{"compound": "MoO2F2", "space_group": "R32", "system": "(01-15) surface", "method": "r2SCAN", "specific surface energy [J/m^2]": 0.10}
{"compound": "SrCd₂As₂", "space_group": "#164", "system": "(011̄2) face", "method": "r2SCAN+rVV10", "specific surface energy [J/m^2]": 0.77}
{"compound": "TaMo₄N₃", "space_group": "#187", "system": "(101̄2) face", "method": "r2SCAN", "specific surface energy [J/m^2]": 2.95}
{"compound": "KInSb₄", "space_group": "#5", "system": "(201) face", "method": "r2SCAN+rVV10", "specific surface energy [J/m^2]": 0.45}
{"compound": "Li₃Hg", "space_group": "#221", "system": "(110) face", "method": "r2SCAN", "specific surface energy [J/m^2]": 0.50}
{"compound": "Na₂ZnSn₄Ge", "space_group": "#9", "system": "(113̄) face", "method": "r2SCAN", "remark": "may be polar", "specific surface energy [J/m^2]": 0.58}
{"compound": "YB₂C₂", "space_group": "#140", "system": "(001) face", "method": "r2SCAN", "specific surface energy [J/m^2]": 1.71}
{"compound": "Pd₅Cu₂In₂", "space_group": "#63", "system": "(100) face", "method": "r2SCAN", "specific surface energy [J/m^2]": 1.44}
{"compound": "K₃LiCuSiAs₃", "space_group": "#174", "system": "(101̄0) face", "method": "r2SCAN+rVV10", "specific surface energy [J/m^2]": 0.49}
{"compound": "Sc₅Ta₂B₁₂", "space_group": "#71", "system": "(112) face", "method": "r2SCAN", "specific surface energy [J/m^2]": 2.82}
{"compound": "Ba₂Te₇O₁₆", "space_group": "#5", "system": "(001) face", "method": "r2SCAN", "specific surface energy [J/m^2]": 0.31}
{"compound": "WB₂", "space_group": "#166", "system": "(011̄2) face", "method": "r2SCAN", "specific surface energy [J/m^2]": 2.86}
{"compound": "Rb₂GaAlSn₄", "space_group": "#122", "system": "(105) face", "method": "r2SCAN", "remark": "may be polar", "specific surface energy [J/m^2]": 0.45}
{"compound": "Ba3P", "space_group": "R-3m", "system": "(0001) surface", "method": "r2SCAN+rVV10", "specific surface energy [J/m^2]": 0.31}
{"compound": "NiPtSe₂Br₂", "space_group": "#164", "system": "(0001) face", "method": "r2SCAN+rVV10", "specific surface energy [J/m^2]": 0.14}
{"compound": "BAs3O6", "space_group": "P21", "system": "(100) surface", "method": "r2SCAN", "specific surface energy [J/m^2]": 0.33}
{"compound": "LiTi₃O₄", "space_group": "#12", "system": "(101) face", "method": "r2SCAN", "specific surface energy [J/m^2]": 1.13}
{"compound": "YMg₃As₃", "space_group": "#148", "system": "(112̄3) face", "method": "r2SCAN", "specific surface energy [J/m^2]": 0.62}
{"compound": "FeTlAlH6", "space_group": "C2/m", "system": "(010) surface, no spin", "method": "r2SCAN+rVV10", "specific surface energy [J/m^2]": 0.19}
{"compound": "Ni₂CrMoO₈", "space_group": "#38", "system": "(010) face", "method": "r2SCAN", "specific surface energy [J/m^2]": 0.93}
{"compound": "LaPd₂Cd₃", "space_group": "#191", "system": "(213̄0) face", "method": "PBEsol", "specific surface energy [J/m^2]": 0.99}
{"compound": "FePt₂TaO₈", "space_group": "#71", "system": "(100) face", "method": "r2SCAN+U", "specific surface energy [J/m^2]": 1.28}
{"compound": "BeGe4Te5", "space_group": "P3m1", "system": "(11-20) surface", "method": "r2SCAN+rVV10", "specific surface energy [J/m^2]": 0.48}
{"compound": "ScAsS", "space_group": "#164", "system": "(0001) face", "method": "r2SCAN", "specific surface energy [J/m^2]": 0.03}
{"compound": "Sr₈Sb₄SeS", "space_group": "#82", "system": "(112) face", "method": "r2SCAN+rVV10", "remark": "may be polar", "specific surface energy [J/m^2]": 0.68}
{"compound": "AgInS₂", "space_group": "#92", "system": "(100) face", "method": "r2SCAN", "specific surface energy [J/m^2]": 0.32}
{"compound": "CTe₂", "space_group": "#64", "system": "(001) face", "method": "r2SCAN+rVV10", "specific surface energy [J/m^2]": 0.16}
{"compound": "Y2MoRu3", "space_group": "R-3m", "system": "(20-25) surface", "method": "r2SCAN", "specific surface energy [J/m^2]": 2.00}
{"compound": "TlSbSeS", "space_group": "P-1", "system": "(100) surface", "method": "r2SCAN+rVV10", "specific surface energy [J/m^2]": 0.28}
{"compound": "Li₂HfPt₂Au", "space_group": "#123", "system": "(001) face", "method": "r2SCAN", "specific surface energy [J/m^2]": 1.20}
{"compound": "half-Heusler HfCoBi", "space_group": "F-43m", "system": "(100) surface, no spin", "method": "r2SCAN", "remark": "may be polar", "specific surface energy [J/m^2]": 1.97}
{"compound": "AuO₂", "space_group": "#136", "system": "(211) face", "method": "r2SCAN", "specific surface energy [J/m^2]": 0.80}